Q: What does SevenNet-0 (machine-learned potential) give for Sn3SiS8 (space group Pmmm, orthorhombic) (remark: doubtful: it relaxed to a cell whose proportions differ from the given one's by over 8%)?
A: The heat of formation is -0.20 eV per atom.

Task: estimate the DFT-PBE result for Ba3Ni4Sn8 (space group C2/m, monoclinic).
Answer: largest atomic spin magnetic moment 0.000 μB

Task: estimate the BLYP result for α-nickel(II) sulfide (+1.2% shear strain between [11-20] and [1-100]).
Answer: density of states N(E) averaged over approximately EF ± 0.2 eV 0.722 states/eV per atom, average Fermi velocity 3.061 10⁵ m/s, strain energy per atom 0.051 meV/atom and shear component of the stress tensor 0.105 GPa

Q: What does DFT (LDA) give for CdTiO2Cl2 (space group Pmm2) (remark: doubtful: it includes the strain energy of another functional's geometry)?
A: The heat of formation is -2.08 eV per atom.

Task: estimate the BLYP result for CdSiCS (space group P3m1, trigonal) (remark: doubtful: it includes the strain energy of another functional's geometry).
Answer: heat of formation 0.52 eV per atom

Q: What does PET-OMAD-S (machine-learned potential) give for Li2TaNbO6 (space group R3, rhombohedral) (+1.5% biaxial strain in the (11-20) plane)?
A: The V/N is 10.7 Å3/atom.

Task: estimate the WC result for rock-salt YS (space group Fm-3m).
Answer: computed band gap 0.00 eV
Experiment gives YS (Fm-3m) a band gap of 0 eV (a metal, no gap).

Q: What does revPBE+D3(BJ) give for GaBNP (space group P-6m2, hexagonal) (+2.4% uniaxial strain along [11-20])?
A: The V/N is 14.3 Å3/atom.

Q: What does optB88-vdW give for Tl2Te5 (space group I4/m, tetragonal) (remark: doubtful: it includes the strain energy of another functional's geometry)?
A: The heat of formation is 0.01 eV per atom.

Task: estimate the DFT-PBEsol result for PtPb3S4 (space group Cmmm, orthorhombic).
Answer: ρ 8.253 g/cm³, ⟨dNN⟩ 2.636 Å, a 8.232 Å, unit-cell parameter b 12.37 Å, c lattice constant 3.735 Å and average nearest-neighbor distance at the 6-coordinate Pt site 2.721 Å

Task: estimate the GW (G₀W₀@PBEsol) result for AlN (aluminum nitride).
Answer: computed band gap 5.59 eV
Measurements on it find a band gap of 6.2 eV (2H, direct).

Q: What does MACE-MPA-0 (machine-learned potential) give for Mg2GaAl3O8 (space group Cm) (-0.75% uniaxial strain along [010])?
A: The V/N is 10.3 Å3/atom.

Task: estimate the DFT-PBE result for YScAl2O6 (space group P-3m1, trigonal).
Answer: ρ 4.170 g/cm³, ⟨dNN⟩ 1.937 Å, a 3.359 Å, c lattice constant 11.57 Å and average nearest-neighbor distance at the 6-coordinate Sc site 2.167 Å

Q: What does DFT-PBEsol give for ZrHf2N4 (space group R3m)?
A: The heat of formation is -1.67 eV per atom.

Q: What does DFT (r2SCAN) give for 4H-silicon carbide (+4.5% biaxial strain in the (0001) plane)?
A: The computed smallest direct gap is 3.512 eV.
When unstrained SiC (cubic, F-43m) is measured, the smallest direct gap is 6.0 eV (300 K).

Task: estimate the DFT (LDA) result for TiWO5 (space group I4mm) (at 1.5 GPa).
Answer: computed band gap 0.65 eV